{"compound": "ordered Si0.125Ge0.875", "space_group": "P-43m", "system": "+1.6% biaxial strain in the (111) plane", "method": "DFT-LDA", "lowest zone-center optical phonon frequency (negative if imaginary) [1/cm]": 80.41}
{"compound": "ordered Si0.5Ge0.5", "space_group": "Pm", "system": "-1% uniaxial strain along [001]", "method": "Tersoff (force field)", "lowest zone-center optical phonon frequency (negative if imaginary) [1/cm]": 113.9}
{"compound": "ordered In0.5Al1.5O3", "space_group": "Cm", "method": "MACE-MPA-0 (machine-learned potential)", "lowest zone-center optical phonon frequency (negative if imaginary) [1/cm]": 84.72}
{"compound": "Co2IrAl", "space_group": "Immm", "method": "PET-OMat-S (machine-learned potential)", "lowest zone-center optical phonon frequency (negative if imaginary) [1/cm]": 46.10}
{"compound": "SC16 GaAs", "system": "at 2 GPa", "method": "PET-OMat-S (machine-learned potential)", "lowest zone-center optical phonon frequency (negative if imaginary) [1/cm]": 61.61}
{"compound": "NaLiSb2F12", "space_group": "R-3m", "method": "SevenNet-0 (machine-learned potential)", "lowest zone-center optical phonon frequency (negative if imaginary) [1/cm]": -41.65}
{"compound": "Al3PAs2", "space_group": "Imm2", "system": "-1% uniaxial strain along [010]", "method": "GGA-PBEsol", "lowest zone-center optical phonon frequency (negative if imaginary) [1/cm]": 91.26, "average high-frequency dielectric constant": 9.082, "static refractive index n(0) averaged over directions": 3.014}
{"compound": "Zn4NSbBr2", "space_group": "I-4m2", "method": "PET-OMAD-S (machine-learned potential)", "lowest zone-center optical phonon frequency (negative if imaginary) [1/cm]": -244.0}
{"compound": "AlPS2Te2", "space_group": "C2", "method": "PBE+D3(BJ)", "lowest zone-center optical phonon frequency (negative if imaginary) [1/cm]": 48.40}
{"compound": "Cu2ScAlO4", "space_group": "P-3m1", "method": "r²SCAN", "lowest zone-center optical phonon frequency (negative if imaginary) [1/cm]": 62.04}
{"compound": "ZnMnSSe", "space_group": "R3m", "method": "PET-OMat-S (machine-learned potential)", "remark": "not the ground state", "lowest zone-center optical phonon frequency (negative if imaginary) [1/cm]": 58.64}
{"compound": "LuBi2N3", "space_group": "Immm", "method": "MACE-MPA-0 (machine-learned potential)", "lowest zone-center optical phonon frequency (negative if imaginary) [1/cm]": -230.6}
{"compound": "WMo2", "space_group": "Fmmm", "system": "+1.5% biaxial strain in the (001) plane", "method": "EAM (force field)", "lowest zone-center optical phonon frequency (negative if imaginary) [1/cm]": 129.1}
{"compound": "α-Zr", "space_group": "P63/mmc", "system": "-1% uniaxial strain along [11-20]", "method": "PET-OMat-S (machine-learned potential)", "lowest zone-center optical phonon frequency (negative if imaginary) [1/cm]": 57.24}
{"compound": "Ga2AlSbAs2", "space_group": "P3m1", "method": "MACE-MPA-0 (machine-learned potential)", "lowest zone-center optical phonon frequency (negative if imaginary) [1/cm]": 48.17}
{"compound": "AgCuAl4", "space_group": "P4/mmm", "method": "MACE-MPA-0 (machine-learned potential)", "lowest zone-center optical phonon frequency (negative if imaginary) [1/cm]": 74.21}
{"compound": "LaH2F", "space_group": "P4/mmm", "method": "GGA-PBEsol", "lowest zone-center optical phonon frequency (negative if imaginary) [1/cm]": -302.6}
{"compound": "ordered ZnS0.5Se0.5", "space_group": "P3m1", "system": "+2% biaxial strain in the (0001) plane", "method": "Stillinger-Weber (force field)", "lowest zone-center optical phonon frequency (negative if imaginary) [1/cm]": 97.67}
{"compound": "Y2RuAlO6", "space_group": "Fm-3m", "method": "PET-OMat-S (machine-learned potential)", "lowest zone-center optical phonon frequency (negative if imaginary) [1/cm]": -311.3}
{"compound": "PtSe2", "system": "2D form, +2% biaxial strain in its plane", "method": "SevenNet-0 (machine-learned potential)", "lowest zone-center optical phonon frequency (negative if imaginary) [1/cm]": 113.6}
{"compound": "LaGe3", "space_group": "Pm-3m", "method": "GGA-PBEsol", "lowest zone-center optical phonon frequency (negative if imaginary) [1/cm]": -52.91}
{"compound": "CsAlHf2S5O", "space_group": "Amm2", "method": "SevenNet-l3i5 (machine-learned potential)", "lowest zone-center optical phonon frequency (negative if imaginary) [1/cm]": 12.45}
{"compound": "Pb2ZrTiO6", "space_group": "Amm2", "method": "r²SCAN", "lowest zone-center optical phonon frequency (negative if imaginary) [1/cm]": -33.31}
{"compound": "Fe4Pd2PtNi", "space_group": "C2/m", "method": "EAM (force field)", "lowest zone-center optical phonon frequency (negative if imaginary) [1/cm]": 59.93}